Calculated properties

We ran r2SCAN+rVV10 on AgCuIn2Te2Se2 (C2) and found that its mean electron mass is 0.05 electron masses.

When ScZr2Ir (Immm) is calculated with r2SCAN meta-GGA, the nearest neighbours (Zr–Ir) is 2.73 Å and the nearest neighbours (Sc–Ir) is 2.96 Å.

We ran r2SCAN meta-GGA on YPd2F8 (C2/m) and found that its bulk modulus is 41 GPa.

When NaPdCl4 (P2_1/c) is calculated with r2SCAN+rVV10, the electron mass (at 4° from c) is 15 m_e and the electron mass (along b) is 22 m_e.

We ran r2SCAN meta-GGA on LiBaInF6 (P-31c) and found that its electrons per atom (filled shells, Ba 5p) is 5.9, its band centre from the valence band top (filled shells, Ba 5p) is -8.16 eV, its electrons per atom (filled shells, In 5s) is 0.4, its band centre from the valence band top (filled shells, In 5s) is -3.49 eV, its electrons per atom (filled shells, In 5p) is 0.5 and its band centre from the valence band top (filled shells, In 5p) is -2.02 eV.

When HfNiSb (F-43m) is calculated with r2SCAN meta-GGA, the mean Bader basin volume (Hf) is 15.1 Å³, the mean Bader basin volume (Ni) is 15.2 Å³ and the mean Bader basin volume (Sb) is 25.8 Å³.

When Y2CuSn (Amm2) is calculated with r2SCAN meta-GGA, the nearest neighbours (Cu–Sn) is 2.74 Å and the nearest neighbours (Y–Cu) is 3.07 Å.

When LaPtGa (P6_3/mmc) is calculated with r2SCAN meta-GGA, the states at Fermi level with spin-orbit coupling is 0.67 per eV per atom.